Simulation summary

compound  space group  functional  remark  ΔH_mix relative to ZrRu (Pm-3m) and HfRu (Pm-3m) [meV/atom]
cubic HfZrRu2  #225  GGA-PBEsol  doubtful: it includes the strain energy of another functional's geometry  0.299